{"formula": "SrMo2O4(PO4)2", "sg": "P21/c", "xc": "DFT (r2SCAN)", "modulus of rigidity [GPa]": 39, "Young's modulus (Y) [GPa]": 97}
{"formula": "ilmenite-type ZnMnO₃", "xc": "DFT (r2SCAN)", "modulus of rigidity [GPa]": 63, "Young's modulus (Y) [GPa]": 172}
{"formula": "YMgAl", "sg": "P6̄2m, #189", "xc": "DFT (r2SCAN)", "modulus of rigidity [GPa]": 48, "Young's modulus (Y) [GPa]": 114}
{"formula": "Mg₃ScO₄", "sg": "Cmmm, #65", "xc": "DFT (r2SCAN)", "modulus of rigidity [GPa]": 118, "Young's modulus (Y) [GPa]": 283}
{"formula": "TbBS₃", "sg": "Pna2₁, #33", "xc": "DFT (r2SCAN)", "modulus of rigidity [GPa]": 31, "Young's modulus (Y) [GPa]": 80}
{"formula": "GeIrO₄", "sg": "Cmmm, #65", "xc": "DFT (r2SCAN)", "modulus of rigidity [GPa]": 116, "Young's modulus (Y) [GPa]": 303}
{"formula": "Li2SiSe3", "sg": "Cmc21", "xc": "DFT (r2SCAN)", "modulus of rigidity [GPa]": 15, "Young's modulus (Y) [GPa]": 39}
{"formula": "Hf₅Ge₃", "sg": "P6₃/mcm, #193", "xc": "DFT-PBEsol", "modulus of rigidity [GPa]": 81, "Young's modulus (Y) [GPa]": 205}
{"formula": "Y₃Zr₂N₄", "sg": "C2/m, #12", "xc": "DFT (r2SCAN)", "modulus of rigidity [GPa]": 110, "Young's modulus (Y) [GPa]": 269}
{"formula": "ThNF", "sg": "R3̄m, #166", "xc": "r2SCAN+rVV10", "modulus of rigidity [GPa]": 68, "Young's modulus (Y) [GPa]": 179}
{"formula": "LiNiSnO₄", "sg": "Imma, #74", "xc": "r2SCAN+U", "modulus of rigidity [GPa]": 65, "Young's modulus (Y) [GPa]": 163}
{"formula": "Mg₃Pt₁₂Sb", "sg": "P4/mmm, #123", "xc": "DFT (r2SCAN)", "modulus of rigidity [GPa]": 75, "Young's modulus (Y) [GPa]": 200}
{"formula": "CaMg3Si4O12", "sg": "C2", "xc": "DFT (r2SCAN)", "modulus of rigidity [GPa]": 66, "Young's modulus (Y) [GPa]": 164}
{"formula": "Cu₂S", "sg": "P4₃2₁2, #96", "xc": "DFT (r2SCAN)", "modulus of rigidity [GPa]": 32, "Young's modulus (Y) [GPa]": 87}
{"formula": "Mn5GeB2", "sg": "I4/mcm", "xc": "DFT (r2SCAN)", "modulus of rigidity [GPa]": 111, "Young's modulus (Y) [GPa]": 257}
{"formula": "Fe₄Ti₂O₉", "sg": "P1, #1", "xc": "r2SCAN+U", "modulus of rigidity [GPa]": 63, "Young's modulus (Y) [GPa]": 170}
{"formula": "KSmGeSe₄", "sg": "P2₁, #4", "xc": "DFT (r2SCAN)", "modulus of rigidity [GPa]": 13, "Young's modulus (Y) [GPa]": 33}
{"formula": "SrFeTeO6", "sg": "C2", "xc": "DFT (r2SCAN)", "modulus of rigidity [GPa]": 46, "Young's modulus (Y) [GPa]": 119}
{"formula": "Ni7Ir", "sg": "Fm-3m", "xc": "DFT-PBEsol", "modulus of rigidity [GPa]": 110, "Young's modulus (Y) [GPa]": 286}
{"formula": "NbMn₂ Laves phase", "xc": "DFT (r2SCAN)", "modulus of rigidity [GPa]": 100, "Young's modulus (Y) [GPa]": 232}
{"formula": "In₃GaO₆", "sg": "R3̄, #148", "xc": "DFT (r2SCAN)", "modulus of rigidity [GPa]": 71, "Young's modulus (Y) [GPa]": 189}
{"formula": "BiAl(BO₃)₂", "sg": "C2, #5", "xc": "DFT (r2SCAN)", "modulus of rigidity [GPa]": 20, "Young's modulus (Y) [GPa]": 50}
{"formula": "CsBiO2", "sg": "C2/c", "xc": "DFT (r2SCAN)", "modulus of rigidity [GPa]": 12, "Young's modulus (Y) [GPa]": 31}
{"formula": "B11 TiAg", "sg": "P4/nmm, #129", "xc": "DFT (r2SCAN)", "modulus of rigidity [GPa]": 48, "Young's modulus (Y) [GPa]": 127}
{"formula": "Ca4As2O9", "sg": "P-3c1", "xc": "DFT (r2SCAN)", "modulus of rigidity [GPa]": 51, "Young's modulus (Y) [GPa]": 135}
{"formula": "YTlSn", "sg": "Cmcm", "xc": "r2SCAN+rVV10", "modulus of rigidity [GPa]": 27, "Young's modulus (Y) [GPa]": 70}
{"formula": "ZrCoGa", "sg": "P6̄2m, #189", "xc": "DFT (r2SCAN)", "modulus of rigidity [GPa]": 73, "Young's modulus (Y) [GPa]": 187}
{"formula": "BaSr2Au2", "sg": "R-3", "xc": "DFT (r2SCAN)", "modulus of rigidity [GPa]": 10, "Young's modulus (Y) [GPa]": 27}
{"formula": "Cs₂VF₆", "sg": "Cmcm, #63", "xc": "r2SCAN+U", "modulus of rigidity [GPa]": 13, "Young's modulus (Y) [GPa]": 32}
{"formula": "InTi₄S₈", "sg": "F4̄3m, #216", "xc": "DFT (r2SCAN)", "modulus of rigidity [GPa]": 32, "Young's modulus (Y) [GPa]": 83}
{"formula": "HfTiAl", "sg": "P6₃/mmc, #194", "xc": "DFT-PBEsol", "modulus of rigidity [GPa]": 56, "Young's modulus (Y) [GPa]": 146}
{"formula": "Sc₄Ir₇Si₆", "sg": "Im3̄m, #229", "xc": "DFT (r2SCAN)", "modulus of rigidity [GPa]": 123, "Young's modulus (Y) [GPa]": 306}